ordered Cd0.25Zn0.75Te (space group I-42m, no. 121)
functional: HSE06
calculated least direct gap: 2.06 eV
calculated band gap with spin-orbit coupling: 1.76 eV